Simulation summary

| crystal | system | theory | remark | stable charge state at the VBM of amorphous In2O3 [e] | defect charge state with the Fermi level at the conduction band edge of amorphous In2O3 [e] |
|---|---|---|---|---|---|
| Ti_In defect near the interface between amorphous HfO2 and the amorphous In2O3 beneath it | 3.0 Å into the amorphous In2O3 from interface 1 | r²SCAN | one site in one model; shallow levels aren't counted | 3 | 1 |